Calculated properties

Formula  Space group  System  Theory  Remark  Anisotropic ¹⁸³W hyperfine coupling constant b (A∥ = a + 2b) [MHz]
monoclinic HfO2  P21/c  C on O's site next to W on Hf's site, charge +1, spin 1/2, on the O site with 4 Hf at a mean 2.20 Å, about C1 symmetry, nucleus: W with 6 O at 1.89 to 2.25 Å and 1 C at 1.91 Å, part of the defect, 1.91 Å from the atom with the most spin  HSE06  transition-metal guests' couplings missed their lab check; this charge is never the stable one; the isotropic part lacks core polarization; in a test radical the isotropic part was over 25% off the all-electron value  3.41
HfZrO4  Pc, no. 7  F_O-W_Hf complex, polar orthorhombic phase, Hf and Zr in alternate (001) planes, charge -1, spin 1, on the O site with 2 Hf and 1 Zr at a mean 2.11 Å, about C1 symmetry, nucleus: W with 5 O at 2.05 to 2.25 Å, 1 F at 2.32 Å and 1 Zr at 2.81 Å, part of the defect and with the most spin  DD-PBE0 on HSE06 geometries  transition-metal guests' couplings missed their lab check; the orbital term is left out, and may be large; the isotropic part lacks core polarization  7.86
InGaZnO4  P2/m, no. 10  N_O-W_In complex, Ga and Zn ordered in rows, charge +1, spin 1/2, on the In site with 6 O at a mean 2.19 Å and the O site with 1 Ga and 3 In at a mean 2.15 Å, about Cs symmetry, nucleus: W with 1 N at 1.80 Å and 5 O at 2.02 to 2.33 Å, part of the defect and with the most spin  DD-PBE0 on HSE06 geometries  transition-metal guests' couplings missed their lab check; sensitive to the k-mesh; rough, as it's sensitive to the k-mesh; the orbital term is left out, and may be large; the isotropic part lacks core polarization  -33.2